Crystal & Case & Functional & Remark & Result \\
\hline
AlN in the flat-layer P6_3/mmc-type hexagonal structure (planarity imposed), with Li on 8.33% and V on 8.33% of cation sites & 0 GPa, Al40Li4V4N48 quasirandom supercell, single configuration & r²SCAN & not checked against measurements & unit-cell edge length a 3.301 angstrom; c lattice parameter 4.172 angstrom \\
surface obtained by adding 12.6 F atoms per nm² to bare Al(100) & recoil ejection of F from the surface, T = 0 K, cell area A = 1.27 nm², outward recoil ⊥ surface, outermost F bound to 2 substrate Al atoms & r²SCAN+rVV10 on r²SCAN geometries & the same calculation in r2SCAN missed its lab check on differences between elements' cohesive energies & E_removal (neutral F to infinite separation, unrelaxed) 8.00 eV \\
hexagonal boron nitride & boron antisite on the nitrogen site (B_N), at the measured lattice, charge +1, spin 1/2, about C1 symmetry, nucleus: B with 2 N at 1.44 to 1.45 Å and 1 B at 1.69 Å, 1.69 Å from the atom with the most spin & HSE06 & the state is in doubt; in a test radical the isotropic part was over 25% off the all-electron value & principal ¹¹B hyperfine coupling constant of smallest magnitude -2.24 MHz; principal ¹¹B hyperfine coupling constant with the second-largest absolute value -8.88 MHz; largest-magnitude principal value of the ¹¹B hyperfine tensor -10.9 MHz; core spin-polarisation contribution to the ¹¹B Fermi contact term -0.31 MHz \\
orthorhombic (Pca2_1) Hf0.5Zr0.5O2(001) ferroelectric capacitor with Hf-terminated HfN(111) electrodes at zero bias & 8 cation planes thick, ordered alloy, rock-salt HfN strained to fit the film, abrupt single-domain model, polarization counted from cubic fluorite, polarized from bottom to top, with one O moved from the film's outermost layer into the electrode at the bottom interface, one per 79 Å², neutral cell & r²SCAN+rVV10 & this method missed its lab check; the electrode is strained by up to 5.3%; the film became distorted at an interface & energy to transfer that O atom into the electrode 6.79 eV \\
amorphous Si42C10O64 cell representing H-free SiOC with 9 at.% C & reaction Si-C + CH3OH → Si-OCH3 + H-C of one molecule with one Si-C bond, attack at Si with 2 O and 2 C nearest neighbors, breaking a typical 1.93 Å bond to C, which has 4 Si neighbors and bond angles of 109°, 113° and 117° with that bond & PBE0-D3(BJ) on r²SCAN+rVV10 geometries & the glass is a bond-switching model & calculated band gap E_g at Γ of the pristine host (no molecule present) 6.71 eV; calculated reactant-state energy gap of the cell at the Gamma point (molecule alongside) 6.75 eV; calculated E_g (Γ point, TS) 6.79 eV; calculated zone-centre energy gap of the cell at the product geometry 6.85 eV \\
rearranged form of bare β-Si3N4(0001) & recoil ejection of Si from the surface, kick 25° from the outward normal at a random open azimuth to the Si atom, which has 3 Si-N bonds to the surface and lies 0.66 Å below the highest atom, 1.50 nm² cell at 0 K & r²SCAN & - & pre-kick mean Si-N bond length to the surface 1.70 angstrom; Bader charge on the kicked Si atom before the kick 2.90 e; mean Bader charge on the bonded N neighbors before the kick -2.22 e \\
hydrolytic cleavage of the indium–phosphorus bond of the InP model compound In(OH)2(H2O)-PH2 by H3O⁺ in aqueous acid & explicit solvation by 6 extra waters, 1 molar etchant, hydrolytic mechanism & ωB97M-V/SMD//B3LYP-D4 & this method missed its lab check; the metal has fewer neighbors than in many solids, so may react far more easily than its film; the metal may hold too few waters; ωB97M-V's barriers on metals are below measured ones & gas-phase electronic term ΔE‡_gas of the Gibbs energy of activation at 25 °C 144.9 kJ/mol; solvation part of ΔG_act (continuum model, T = 25 °C) -44.7 kJ/mol; ΔZPE term of the free-energy barrier ΔG‡ at 25 °C -15.1 kJ/mol; thermal enthalpy term ΔH‡_therm of the Gibbs energy of activation at 25 °C -2.7 kJ/mol; −TΔS contribution to ΔG‡ at 25 °C 5.7 kJ/mol \\
amorphous oxide with a metal composition of In:Ga:Zn = 1:4:1 & Zn atom (bonded to 4 O; 3.83 Å from the defect) at an O vacancy (charge 0; the missing O was bonded to 3 Ga and 1 Zn; nearest metals Ga at 1.4 Å, Ga at 1.8 Å, Ga at 2.4 Å, Zn at 2.5 Å and Ga at 3.7 Å) & LAK on r²SCAN geometries & such values missed their lab check; a learned potential made the glass & ⁶⁷Zn quadrupolar coupling constant C_Q -29.6 MHz \\
corundum (aluminum(III) oxide) & zirconium–silicon complex (Zr_Al–Si_Al), charge +1, spin 1/2, about C1 symmetry, nucleus: Al with 6 O at 1.84 to 1.98 Å, 3.57 Å from the atom with the most spin & DD-PBE0 on HSE06 geometries & this charge is never the stable one; the isotropic part lacks core polarization & ²⁷Al Fermi contact coupling A_iso 8.01 MHz; ²⁷Al anisotropic hyperfine constant b (A∥ = a + 2b) 0.73 MHz \\
hydrogen-passivated Si(100)-2×1 surface with one hydrogen atom on each dimer atom & etch step (*Si)2(*SiH)Si• + PF5(g) → (*Si)2(*SiH)SiF + PF4(g) (the dangling bond taking F from PF5), computational cell spanning 1.18 nm² in the surface plane & r²SCAN+rVV10 & other bonds change too & Si-F distance at the transition state (a bond that the reaction forms) 2.01 Å; scissile F–P bond length in the transition structure 1.90 angstrom; transition-state imaginary frequency ν‡ (lower limit) 224 1/cm \\
clean Si(001)-2×1, strained by −3.0% in its plane & reaction Ga (second layer) + Si (top layer) → Ga (top layer) + Si (second layer) (direct exchange between the top two layers; the two bonded atoms swap places directly, with no adatom or vacancy to help), 2.22 nm² cell & r²SCAN+rVV10 & not checked against measurements; the reference surface relaxed to a lower form & ΔE_rxn -0.50 eV \\
amorphous oxide with a metal composition of In:Ga:Zn = 2:3:1 & O atom (neighbours In at 2.08 Å (which has 5 O), Ga at 2.11 Å (5 O), In at 2.14 Å (5 O), Zn at 2.14 Å (4 O); 2.79 Å from the defect) at an O vacancy (charge +2; the missing O was bonded to 1 In, 1 Ga and 1 Zn; nearest metals Zn at 2.3 Å, In at 2.4 Å, Ga at 2.6 Å, In at 3.0 Å and In at 3.2 Å) & HSE06 on r²SCAN geometries & such values missed their lab check; a learned potential made the glass; includes a lasting rearrangement of the glass & C_Q (e²qQ/h) of ¹⁷O 2.24 MHz; η (EFG) 0.79 \\
the reaction PF3* → PF2* + F* on Mo/Si-terminated tetragonal MoSi2(110) & - & RPBE//rev-vdW-DF2 & - & activation energy (E_a) relative to the adsorbed reactant state 0.87 eV; apparent activation energy relative to the gas-phase reactant -0.29 eV \\
Si-H bond oxidation by ClO⁻ in water (Si cluster model Si(SiH3)2F-H) & 1 M etchant, +3 explicit H2O, multi-step oxidation & ωB97M-V/SMD//B3LYP-D4 & this method missed its lab check; no saddle was found, so a constrained structure stands in for it & Gibbs free energy of the first transition state (Si-O bond formation) relative to the separated reactants at 25 °C 38.6 kJ/mol \\
amorphous oxide with a metal composition of In:Ga:Zn = 4:1:1 & O atom (bonded to 2 In and 1 Zn; 3.91 Å from the defect) at interstitial H (charge +1; as a hydroxyl; nearest metals In at 2.5 Å, Zn at 2.5 Å, In at 2.6 Å, In at 2.8 Å and In at 3.0 Å) & r²SCAN & such values missed their lab check; a learned potential made the glass & C_Q (e²qQ/h) of ¹⁷O 4.25 MHz; η (EFG) 0.20 \\
monoclinic gallium sesquioxide & vacancy–aluminum complex (V_O–Al_Ga), with the O site 3-coordinated by Ga (⟨d⟩ = 1.91 Å) and the Ga site 6-coordinated by O (⟨d⟩ = 2.00 Å), net spin moment 0 μ_B at q = +2, 1 μ_B at q = +1, q = +2 metastable & HSE06 & one charge is never the lowest (negative U); the pair isn't bound at some charges; one vibration describes it poorly; such values missed their lab check & S (q = +2, from the q = +1 geometry) 97; ħΩ (charge +2, +2/+1 configuration coordinate) 17 meV; ħΩ (charge +1, +2/+1 configuration coordinate) 23 meV \\
substitutional Ir at a top-layer Al site of the Al-terminated NiAl(100) surface & - & rev-vdW-DF2 & this method missed its lab check on pure metals & segregation energy E_seg with respect to the same type of site at a depth of 5.7 Å (negative if this site is favoured) -1.34 eV \\
baddeleyite (zirconium(IV) oxide) & niobium–magnesium complex (Nb_Zr–Mg_Zr), charge -2, spin 1/2, about C1 symmetry, nucleus: O with 1 Zr at 1.98 Å, 1 Nb at 1.99 Å and 1 Mg at 2.16 Å, 1.99 Å from the atom with the most spin & r²SCAN on HSE06 geometries & the sign means little, as η is near 1 & ¹⁷O quadrupole coupling constant -1.53 MHz \\
gas-phase oxidative addition of HI to Pt(CH3)2(CO)2 to form PtH(CH3)2I(CO)2 & - & ωB97M-V//ωB97X-D3(BJ) & this method missed its lab check on activation energies & enthalpy barrier at 298 K with respect to the free reactants on the singlet potential energy surface 79.2 kJ/mol \\
F-43m GaAs host with boron incorporated at 3.12% of the gallium lattice positions (6.9×10²⁰ cm⁻³) & periodic charge-neutral doping, pristine r2SCAN lattice constants, SOC not included & TASK on r²SCAN geometries & not checked against measurements & root-mean-square matrix element for electron scattering by dopants, multiplied by the cell volume, at wavevector transfer 0.96 Å⁻¹ and 0.42 eV from the band edge 100 eV Å³ \\
MoO2 adsorbed on the Si-terminated Mo3Si(110) surface pre-covered by 11.8 O nm⁻² & 1.35 nm² of surface per periodic cell & rev-vdW-DF2 & the surface itself rearranges; the layer rearranges into a higher form than its reference, and a lower one may exist; the layer has a lower arrangement that the search missed & net Bader charge of the adsorbate -1.35 e; change in work function due to adsorption -0.08 eV; highest harmonic vibrational frequency of the adsorbate 706 1/cm \\
oxygen vacancy with incorporated fluorine near the interface between amorphous HfO2 and the amorphous Al2O3 beneath it & depth in a-HfO2 = 1.9 Å, relative to interface 1 & HSE06 & one site in one model; not checked against measurements & F binding energy at fixed charge state q = 0 (free-atom reference, positive = bound) 6.47 eV; F binding energy at fixed charge state q = -1 (free-atom reference, positive = bound) 6.49 eV; energy required to remove the F atom to a free atom, with the Fermi level at the CBM of amorphous HfO2 5.39 eV \\
non-crystalline SiCN hydrogenated to 21 at.% H (cell formula Si46N32C26H28) & reaction Si-C + H2 → Si-H + H-C of one molecule with one Si-C bond, at one 2.03 Å bond picked for a low transition state, with the attacked Si bonded to 2 N and 2 C, and the leaving C to 4 Si at angles of 112°, 121° and 131° to the bond, at the transition state & r²SCAN+rVV10 & the glass is a bond-switching model; other bonds change too & Bader effective charge of the Si being attacked 2.84 e; Bader charge on the leaving C atom -2.27 e; AIM charge on the attacking hydrogen atom from the reactant molecule -0.41 e; AIM charge on the hydrogen atom being transferred 0.10 e \\
As2Se3 glass & one triplet O2 molecule & r²SCAN+rVV10 & not checked against measurements; a learned potential made the glass; the search can miss sites where the gas takes an electron or reacts & solution energy at the most stable site (relative to the free gas, negative if bound, median of 5 cells) -0.18 eV; dissolution energy at the most favorable site including zero-point energy (referenced to the free gas, negative for binding, median across 5 cells) -0.16 eV \\